Compound & Symmetry & Functional & Remark & K0 [GPa] \\
\hline
Hf6CN & P312 & r2SCAN & - & 158 \\
LaAgZn2 & Pnma & PBEsol & - & 73 \\
Ba6CaMg & I4/mmm & PBEsol & - & 10 \\
ordered Zn0.8Cd0.2S0.8Se0.2 & I-4 & SevenNet-0+D3(BJ) (machine-learned potential) & - & 70 \\
SrCa2LaIr & P4/mmm & PET-OMat-S (machine-learned potential) & - & 33 \\
Ti6CoNi2Pd3 & Cmmm & PBEsol & - & 176 \\
Ba4Al3InSn4H4 & P3m1 & MACE-MPA-0 (machine-learned potential) & - & 39 \\
CaTlSCl & R3m & r2SCAN+rVV10 & - & 28 \\
Ta6W5Co & Immm & EAM (force field) & - & 217 \\
MnRhNiGa & F-43m & MACE-MPA-0 (machine-learned potential) & doubtful: the cell is unstable against strain in DFT & 170 \\
NbIrIn & P-62m & PBEsol & - & 209 \\
Cs5HF4 & I4/m & PBEsol & - & 21 \\
PdZrAs2 & P4/nmm & PET-OMAD-S (machine-learned potential) & - & 131 \\
BaAuSn & P6_3/mmc & PBEsol & - & 47 \\
Cs2CdSbH & P2_1/m & r2SCAN & - & 13 \\
Hf2Nb3C2N3 & C2/m & PET-OMAD-S (machine-learned potential) & - & 262 \\
Ir2MnTe6 & C2/m & PET-OMat-S (machine-learned potential) & - & 87 \\
Ti5Cr & Cmmm & MACE-MPA-0 (machine-learned potential) & - & 126 \\
MgAgCu2 & I4/mmm & PET-MAD-S 1.6 (machine-learned potential) & - & 92 \\
K2Rb2CdP2 & R3m & PBEsol & - & 17 \\
Mo2WPt6CuNi2 & Cmmm & EAM (force field) & - & 192 \\
K2AgAuZrTe4 & C222 & HSE06 & - & 20 \\
Ti2NiAl & I4/mmm & MEAM (force field) & - & 150 \\
BaGa2Ge2 & Cmcm & PBEsol & - & 54 \\